First-principles data

the reaction Ta(N(CH3)2)4(NH3)* → Ta(N(CH3)2)4(NH2)* + H* on N-terminated ε-TaN(10-11) by optB88-vdW//rev-vdW-DF2 (remark: this method puts whole depositions too far uphill) => reaction energy relative to isolated adsorbed species, without coadsorbate interactions -1.64 eV
Mg_In defect near the interface between amorphous HfO<sub>2</sub> and the amorphous In<sub>3</sub>GaZn<sub>2</sub>O<sub>8</sub> beneath it, site in the amorphous In<sub>3</sub>GaZn<sub>2</sub>O<sub>8</sub> film, 1.1 Å off interface 2, CN = 6 (O) by r2SCAN meta-GGA (remark: one site in one model; a metastable level in HSE06; the glass itself may hold the carrier; not converged with the cell's size; the same calculation in HSE06 missed its lab check) => 0/-1 trap level above the valence band edge of amorphous In<sub>3</sub>GaZn<sub>2</sub>O<sub>8</sub> 0.22 eV
wurtzite ZnO (P63mc), Cu on Zn's site next to Si on Zn's site, charge +1, C1 symmetry, local vibrational mode: the 4th highest of 6, mostly of atoms other than the defect's Si by r2SCAN meta-GGA (remark: its lab check passed, but had no case like this) => ν<sub>harm</sub> 774 cm-1, harmonic frequency with the defect's ²⁸Si replaced by ³⁰Si 773 cm-1
N_O defect near the interface between amorphous Al<sub>2</sub>O<sub>3</sub> and the amorphous InGaZnO<sub>4</sub> beneath it, 2.7 Å from interface 2 in a-InGaZnO<sub>4</sub>, coordinated by 1 Ga, 2 In and 1 Zn by HSE06 hybrid DFT (remark: one site in one model) => net spin moment of the cell at charge 0 1 Bohr magnetons, nearest-neighbour distance of the N atom (N–Ga), q = 0 1.903 Å, atomic charge of N in the intrinsic atomic orbital basis, charge state 0 -0.79 e, highest Hirshfeld atomic spin density, on N, q = 0 0.78 Bohr magnetons
amorphous In-Ga-Zn-O (In:Ga:Zn = 3:2:1), O atom (bonded to 1 In, 2 Ga and 1 Zn; to 2 In, 1 Ga and 1 Zn without the defect; 2.89 Å from the defect) at an O vacancy with one H 6.8 Å away (charge +1; as H on metal; the missing O was bonded to 2 In, 1 Ga and 1 Zn; the metals nearest to the vacant site are Zn at 1.9 Å, In at 1.9 Å, Ga at 2.3 Å, In at 2.5 Å and In at 3.4 Å) by HSE06 on r²SCAN geometries (remark: such values missed their lab check; a learned potential made the glass; includes a lasting rearrangement of the glass) => ¹⁷O quadrupole coupling C_Q (eQV_zz/h) 4.20 MHz
dissociation of adsorbed H<sub>2</sub>O<sub>2</sub> into adsorbed OOH and H on O-precovered Rh(111) (11.9 O atoms per nm²), supercell area of 1.01 nm² by r²SCAN+rVV10//rev-vdW-DF2 (remark: the same calculation in rev-vdW-DF2 missed its lab check on clean surfaces' barriers; the slab's lower magnetic state isn't used) => E<sub>a</sub> from the adsorbed reactant 1.19 eV, transition-state energy referenced to the vapour-phase reactant 0.28 eV
gaseous Ru(EtCp)Et, name: ethyl(ethylcyclopentadienyl)ruthenium by G0W0@ωB97X-D3(BJ)//ωB97X-D3(BJ) (remark: not checked against measurements) => electron binding energy of occupied level 19, numbered downward from the highest with degenerate levels taken together 19.6 eV, electron binding energy of occupied level 20, numbered downward from the highest with degenerate levels taken together 20.3 eV, electron binding energy of occupied level 21, numbered downward from the highest with degenerate levels taken together 22.3 eV, electron binding energy of occupied level 22, numbered downward from the highest with degenerate levels taken together 23.9 eV, electron binding energy of occupied level 23, numbered downward from the highest with degenerate levels taken together 24.6 eV, electron binding energy of occupied level 24, numbered downward from the highest with degenerate levels taken together 26.7 eV
decomposition of surface-bound Al(C2H5)Cl2 to surface-bound AlCl2 and C2H5 on aluminum-terminated NiAl(100) by rev-vdW-DF2 (remark: this method missed its lab check) => E<sub>a</sub> from the adsorbed reactant 0.59 eV, transition-state energy referenced to the vapour-phase reactant -2.03 eV